With DFT-HSE06, we obtain for a (010)-oriented surface of orthorhombic CsRbTlSb (No. 44) (9.3 Å slab) an E_vac − E_VBM of 2.18 eV.
With HSE12s, we obtain for the (11-20) surface of SrMg2P2 (P-3m1) (6.4 Å film) an E_vac − E_VBM of 4.49 eV.